Calculated properties

Formula  Symmetry  System  Method  Remark  Result
niobium trialuminide  #139  antisite Al on the Nb sublattice (Al_Nb), D0_22 structure  r2SCAN meta-GGA  -  relaxation volume (108-site supercell) 2.7 Å³; Bader charge of the antisite Al atom 0.20 e
V6Si5  #72  -  rev-vdW-DF2  -  highest phonon frequency, without LO-TO splitting 500 cm-1; zero-point energy 0.052 eV/atom; vibrational entropy at 298 K per mole of formula units 236.6 J/(mol K)
pristine molybdenum (110) substrate  -  C atom (in C10H9ClHf; bonded to H, 2 C and Hf; one of 7 alike) of reacted HfCp2Cl2 (split into C10H9ClHf (on Mo), H (on Mo) and Cl (on Mo)), θ = 0.89 nm⁻²  r2SCAN ΔSCF on r2SCAN+rVV10 geometries  its lab check passed, but had no case like this; other products may be lower  core-level C 1s binding energy (from the Fermi level, calibrated to one measured line) 285.04 eV
monoclinic gallium oxide  -  Cu-for-Ga substitution (Cu_Ga), charge +1, spin 3/2, on the Ga site with 6 O at a mean 2.00 Å, about Cs symmetry, nucleus: O with 3 Ga at 1.88 to 2.10 Å and 1 Cu at 1.94 Å, 1.94 Å from the atom with the most spin  HSE06 hybrid DFT  -  principal ¹⁷O hyperfine value (smallest in size) -7.91 MHz; principal ¹⁷O hyperfine value (middle in size) -7.97 MHz; principal ¹⁷O hyperfine value (largest in size) -43.2 MHz; core-polarization part of the isotropic ¹⁷O hyperfine coupling 9.61 MHz
amorphous InGaZnO4 generated with a cooling rate of 3 K/ps  -  O atom (bonded to 3 In and 1 Ga; 2.77 Å from the defect) at interstitial H (charge +1; as a hydroxyl; nearest metals Ga at 2.3 Å, Ga at 2.6 Å, In at 2.8 Å, In at 3.1 Å and In at 3.1 Å)  r2SCAN meta-GGA  not checked against measurements; a learned potential made the glass; without the cell's charged background, about 0.2 eV higher per unit of positive charge; with the core hole its sign may differ  initial-state O 1s binding-energy shift (relative to its element's mean in the defect-free film) 0.44 eV; initial-state O 1s binding-energy shift (relative to the same atom without the defect) 0.13 eV
free-standing (110)-cut membrane of rutile-structured TiO2 (P42/mnm) comprising 4 cationic layers  -  2×1 slab, coverage of 2 NH3 per 38 Å² on each face  one-shot HSE06 on r2SCAN+rVV10 orbitals and geometries  this method missed its lab check; sensitive to the arrangement of H; the k-mesh can miss a band edge  ionisation energy (from the bulk band edge, mean of both faces) 5.19 eV
amorphous SiC:H with a hydrogen content of 42 at.% (simulation cell Si40C44H60)  -  reaction Si-Si + NH3 → Si-NH2 + H-Si of one molecule with one Si-Si bond, typical-bond average, N = 3  r2SCAN on r2SCAN+rVV10 geometries  barely checked against measurements; the glass is a bond-switching model; probably about 0.2 eV too low, to judge by coupled cluster on molecules; many such bonds gave no path; at some sites the attacked bond doesn't fully break  transition-state energy (relative to the free gas and the empty glass) 3.11 eV; activation barrier (from the molecule's lowest state beside the bond) 2.55 eV
amorphous indium gallium zinc oxide with an atomic ratio of In:Ga:Zn = 3:2:1  -  In atom (bonded to 6 O; 3.59 Å from the defect) at an O vacancy holding one H (charge +1; as H on metal; the missing O was bonded to 2 In and 2 Ga; nearest metals In at 2.0 Å, Ga at 2.3 Å, In at 2.3 Å, Ga at 2.4 Å and In at 2.9 Å)  HSE06 on r2SCAN geometries  such values missed their lab check, which had only other elements; a learned potential made the glass  quadrupole coupling C_Q of ¹¹⁵In 263 MHz